DFT results

[r²SCAN] Bi₂Si₃O₉ in P6₃/m: conduction-band effective mass parallel to the ab plane = 1.7 m_e, electron m* (∥ c) = 0.47 m_e
[r2SCAN+SOC] KCd₂Cl₅ in Cmcm: spin-splitting energy ΔE (VB) = 0.00 meV, valence-band spin-splitting constant = 0.00 eV Å, conduction band spin-splitting energy = 0.00 meV, linear spin-splitting coefficient of the conduction band = 0.00 eV Å
[r²SCAN] LaZn in Pnma: (ρλ)_max (worst transport axis) = 31.1 ×10⁻¹⁶ Ω m²
[r²SCAN] RbVO(P₂O₇) in P2₁/c: Rb 4p orbital occupancy per atom = 6.0, occupied Rb 4p band center relative to the valence band maximum = -7.97 eV, V 3d orbital occupancy per atom = 2.9, occupied V 3d band center relative to the valence band maximum = -3.72 eV, P 3p orbital occupancy per atom = 1.1, occupied P 3p band center relative to the valence band maximum = -5.18 eV
[r²SCAN] Y₃InS₆ in Pnnm: average Bader volume per Y atom = 14.4 Å3, average Bader volume per In atom = 14.7 Å3, average Bader volume per S atom = 26.0 Å3
[r²SCAN] 12L-perovskite Ba₄CeIr₃O₁₂: formation energy = -2.27 eV per atom
[r²SCAN] Pd₂AgSi₄ in R3̄m: real dielectric function ε1(633 nm) = -5.8, imaginary part of the dielectric function at 633 nm = 17
[r²SCAN] Ca₂Au₄InSi₃ in P4̄m2: cell volume per atom = 20.0 Å³ per atom
[r²SCAN] Hf₂ZrRu in P4/mmm: N(EF) with SOC = 0.84 per eV per atom, cohesive energy including spin-orbit coupling = 6.32 eV per atom
[r²SCAN] Y₃Ni₂Si₃ in Cmcm: intensity reflection coefficient at 450 nm = 41 %, intensity reflection coefficient at 550 nm = 46 %, intensity reflection coefficient at 633 nm = 44 %, intensity reflection coefficient at 650 nm = 45 %
[r²SCAN] CoIn in P6/mmm: cell volume per atom = 17.8 Å³ per atom
[r²SCAN] Na₃Sc₂(BO₃)₃ in R3̄c: hydrostatic pressure coefficient of the energy gap = 13.3 meV/GPa, calculated hydrostatic deformation potential of the gap (dE_g/dlnV) = -1.45 eV, calculated volume deformation potential of the minimum direct band gap = -1.45 eV, bulk modulus of elasticity = 109 GPa
[r2SCAN+U] MgNiAl4O8 in R3m: C11 = 384 GPa, C12 = 128 GPa, C13 = 114 GPa, C33 = 392 GPa, C44 = 91.3 GPa, C14 = 34.9 GPa
[r2SCAN+rVV10] RbNiSnS3 in P21/m: minimum Ni–S interatomic distance = 2.25 Å, minimum Sn–S interatomic distance = 2.55 Å, minimum Rb–S interatomic distance = 3.35 Å
[r²SCAN] NiIr₃ in I4/mmm: average Bader charge of Ni = 0.38 e, average Bader charge of Ir = -0.13 e
[r2SCAN+rVV10] C9H14N2O7 in P21: average Bader charge of C = 0.68 e, average Bader charge of H = 0.35 e, average Bader charge of O = -1.20 e, average Bader charge of N = -1.32 e
[r²SCAN] Ag₃Cr₂TiSe₆ in C2/m: partial DOS of Ag 4d states at EF per eV and Ag atom = 0.001, partial DOS of Cr 3d states at EF per eV and Cr atom = 0.012, partial DOS of Ti 3d states at EF per eV and Ti atom = 0.42, partial DOS of Se 4p states at EF per eV and Se atom = 0.009
[r²SCAN] TmH2 in Fm-3m: L* value = 44, CIELAB a* = -14, b* value = -26, CIELAB chroma = 29
[HSE] K5USe5 in C2/m: calculated band gap = 2.02 eV
[HSE] CsHg₂VBr₈ in P1̄: calculated direct band gap = 2.55 eV, calculated SOC-corrected band gap = 2.54 eV
[r2SCAN+rVV10 shifted to the HSE06 gap] Cs₂Pb₂BrCl₅ in Amm2: direct absorption onset at α = 1 μm⁻¹ = 2.98 eV, calculated absorption onset energy minus bandgap = 0.09 eV, direct absorption onset at α = 10 μm⁻¹ = 3.74 eV, direct absorption coefficient at 589 nm = 0.00 per μm, ideal solar cell efficiency for a 0.5 μm thick absorber with direct absorption only = 4.9 %
[r²SCAN] Sc₈P₃Te₃S in R3̄m: average interband ε₂ between 800 and 2500 nm = 14
[r²SCAN] Mn₂FeIrP₂ in Pmc2₁: average Bader charge of Mn = 0.93 e, average Bader charge of Fe = 0.23 e, average Bader charge of Ir = -0.76 e, average Bader charge of P = -0.66 e
[r²SCAN] LaMnPt2 in R-3m: absorption cross section per unit volume of a small sphere in water from 400 to 700 nm = 14 μm²/μm³, absorption cross section per unit volume of a small sphere in water from 700 to 1350 nm = 5.6 μm²/μm³